First-principles data

r²SCAN predicts that Se for Si in plane 1 (site 1, with 1 Ge and 3 Si as neighbours) at a contact of amorphous Ti0.50(Si,Ge)0.50 on Si0.5Ge0.5, wide sample 6 has a dopant-induced volume change ΔV of 5.44 Å³, a residual ΔE after dopant removal of 0.00085 eV and a magnitude of the irreversible volume change left after dopant removal of 0.0096 Å³.
r²SCAN predicts that B for Si in plane 3 (site 1, with 4 Si as neighbours) at a contact of amorphous Ti0.50Si0.50 on Si, sample 14 has a dopant-induced volume change ΔV of -10.0 Å³, a residual ΔE after dopant removal of 0.00050 eV and a magnitude of the irreversible volume change left after dopant removal of 0.27 Å³.
r²SCAN predicts that Sn substituting for Si in atomic plane 3 of the interface between amorphous Ti0.50(Si,Ge)0.50 and Si0.5Ge0.5 (site 1, coordinated by 1 Ge and 3 Si, sample 13) has a dopant-induced volume change ΔV of 10.4 Å³, a residual ΔE after dopant removal of 0.00018 eV and a magnitude of the irreversible volume change left after dopant removal of 0.014 Å³.
r²SCAN predicts that Al_Si in the film at the a-Ti0.50Si0.50/Si interface (sample 6, site 7, neighbors: 7 Ti, 3 Si) has a dopant-induced volume change ΔV of 2.52 Å³, a residual ΔE after dopant removal of 0.00052 eV and a magnitude of the irreversible volume change left after dopant removal of 0.078 Å³.
r²SCAN gives As_Si in the film at the a-Ti0.33Si0.67/Si interface (sample 1, site 12, neighbors: 4 Ti, 4 Si) a dopant-induced volume change ΔV of 4.63 Å³, a residual ΔE after dopant removal of 0.00015 eV and a magnitude of the irreversible volume change left after dopant removal of 0.10 Å³.
r²SCAN predicts that As for Si in plane 3 (site 1, with 3 Ge and 1 Si as neighbours) at a contact of amorphous Ti0.50(Si,Ge)0.50 on Si0.5Ge0.5, sample 7 has a dopant-induced volume change ΔV of 2.95 Å³, a residual ΔE after dopant removal of 0.00011 eV and a magnitude of the irreversible volume change left after dopant removal of 0.11 Å³.
r²SCAN gives Ga in a void on the film side of the a-Ti0.50Si0.50/Si interface (wide sample 3, site 1, coordinated by 2 Ti and 6 Si) a dopant-induced volume change ΔV of 19.9 Å³, a residual ΔE after dopant removal of 0.00077 eV and a magnitude of the irreversible volume change left after dopant removal of 0.025 Å³.
r²SCAN gives sample 4 of the junction between amorphous Ti0.62(Si,Ge)0.38 and the underlying Si0.5Ge0.5 with one P atom in an interstice of the film (site 1, coordination shell of 4 Ti, 2 Ge and 1 Si) a dopant-induced volume change ΔV of 6.78 Å³, a residual ΔE after dopant removal of 0.00095 eV and a magnitude of the irreversible volume change left after dopant removal of 0.072 Å³.
r²SCAN gives the Sn-for-Si substitution in layer 1 of a-Hf0.50Si0.50/Si interface sample 3 (site 2, NN: 3 Hf + 3 Si) a dopant-induced volume change ΔV of 8.90 Å³, a residual ΔE after dopant removal of 0.00014 eV and a magnitude of the irreversible volume change left after dopant removal of 0.29 Å³.
r²SCAN predicts that Ga for Si in the film (site 11, with 7 Ti and 2 Si as neighbours) at a contact of amorphous Ti0.50(Si,Ge)0.50 on Si0.5Ge0.5, sample 7 has a dopant-induced volume change ΔV of 1.99 Å³, a residual ΔE after dopant removal of -0.00028 eV and a magnitude of the irreversible volume change left after dopant removal of 0.29 Å³.
r²SCAN gives In substituting for Si in plane 1 of the amorphous Ti0.50(Si,Ge)0.50 contact interface with Si0.5Ge0.5 (site 5, 4 Ti and 2 Si neighbors, wide sample 4) a dopant-induced volume change ΔV of 8.67 Å³, a residual ΔE after dopant removal of 0.00075 eV and a magnitude of the irreversible volume change left after dopant removal of 0.11 Å³.
r²SCAN predicts that the antimony impurity occupying silicon site 1 in plane 5, surrounded by 4 Si, at an amorphous Pt0.50Si0.50 contact on silicon (sample 1) has a dopant-induced volume change ΔV of 7.55 Å³, a residual ΔE after dopant removal of 0.00074 eV and a magnitude of the irreversible volume change left after dopant removal of 0.22 Å³.
r²SCAN predicts that Se_Si in the film at the a-Ti0.50Si0.50/Si interface (sample 13, site 1, neighbors: 3 Ti, 3 Si) has a dopant-induced volume change ΔV of -1.35 Å³, a residual ΔE after dopant removal of 0.00089 eV and a magnitude of the irreversible volume change left after dopant removal of 0.23 Å³.
r²SCAN predicts that B for Si in plane 1 (site 3, with 3 Co and 2 Si as neighbours) at a contact of amorphous Co0.50Si0.50 on Si, sample 4 has a dopant-induced volume change ΔV of -8.47 Å³, a residual ΔE after dopant removal of -0.022 eV and a magnitude of the irreversible volume change left after dopant removal of 0.56 Å³.
r²SCAN gives As_Ge in the film at the a-Ti0.50Ge0.50/Ge interface (sample 1, site 3, neighbors: 5 Ti, 2 Ge) a dopant-induced volume change ΔV of -0.310 Å³, a residual ΔE after dopant removal of 1e-05 eV and a magnitude of the irreversible volume change left after dopant removal of 0.11 Å³.
r²SCAN predicts that S substituting for Si in atomic plane 4 of the interface between amorphous Ti0.50(Si,Ge)0.50 and Si0.5Ge0.5 (site 2, coordinated by 2 Ge and 2 Si, sample 13) has a dopant-induced volume change ΔV of 5.22 Å³, a residual ΔE after dopant removal of 0.00033 eV and a magnitude of the irreversible volume change left after dopant removal of 0.016 Å³.
r²SCAN predicts that the antimony impurity occupying germanium site 1 in plane 3, surrounded by 4 Ge, at an amorphous Ti0.50Ge0.50 contact on germanium (sample 1) has a dopant-induced volume change ΔV of 8.93 Å³, a residual ΔE after dopant removal of -9e-05 eV and a magnitude of the irreversible volume change left after dopant removal of 0.31 Å³.
r²SCAN predicts that In for Si in plane 3 (site 4, with 4 Si as neighbours) at a contact of amorphous Ti0.33Si0.67 on Si, sample 2 has a dopant-induced volume change ΔV of 2.22 Å³, a residual ΔE after dopant removal of 0.00038 eV and a magnitude of the irreversible volume change left after dopant removal of 0.039 Å³.
r²SCAN predicts that B for Si in plane 3 (site 2, with 2 Ge and 2 Si as neighbours) at a contact of amorphous Ti0.62(Si,Ge)0.38 on Si0.5Ge0.5, sample 1 has a dopant-induced volume change ΔV of -11.2 Å³, a residual ΔE after dopant removal of 4e-05 eV and a magnitude of the irreversible volume change left after dopant removal of 0.028 Å³.
r²SCAN predicts that the phosphorus impurity occupying silicon site 4 in plane 3, surrounded by 4 Si, at an amorphous Ti0.50Si0.50 contact on silicon (sample 26) has a dopant-induced volume change ΔV of 1.22 Å³, a residual ΔE after dopant removal of 0.0013 eV and a magnitude of the irreversible volume change left after dopant removal of 0.10 Å³.
r²SCAN predicts that Sn for Si in plane 5 (site 1, with 4 Si as neighbours) at a contact of amorphous Mo0.33Si0.67 on Si, sample 2 has a dopant-induced volume change ΔV of 7.29 Å³, a residual ΔE after dopant removal of 0.00045 eV and a magnitude of the irreversible volume change left after dopant removal of 0.015 Å³.
r²SCAN gives the Sb-for-Si substitution in layer 2 of a-Ti0.50Si0.50/Si interface sample 15 (site 4, NN: 1 Ti + 4 Si) a dopant-induced volume change ΔV of 9.77 Å³, a residual ΔE after dopant removal of 0.0014 eV and a magnitude of the irreversible volume change left after dopant removal of 0.084 Å³.
r²SCAN predicts that C at void site 1 (no neighbors) in the film of an a-Ti0.50Si0.50/Si contact (sample 12) has a dopant-induced volume change ΔV of 9.40 Å³, a residual ΔE after dopant removal of 0.00038 eV and a magnitude of the irreversible volume change left after dopant removal of 0.12 Å³.
r²SCAN gives Sb for Si in plane 1 (site 1, with 1 Ni and 3 Si as neighbours) at a contact of amorphous Ni0.50Si0.50 on Si, sample 4 a dopant-induced volume change ΔV of 8.12 Å³, a residual ΔE after dopant removal of 0.00070 eV and a magnitude of the irreversible volume change left after dopant removal of 0.32 Å³.